- Ca-Pd-In compound CaPdIn₄ (Pmma), spin-orbit: if heavy: isotropic Eliashberg theory in r2SCAN superconducting critical temperature Tc from the isotropic Eliashberg equations 0.2 K
- Sc₄GeS₃ (R-3m), spin-orbit: if heavy: isotropic Eliashberg theory in r2SCAN superconducting critical temperature Tc from the isotropic Eliashberg equations 1.5 K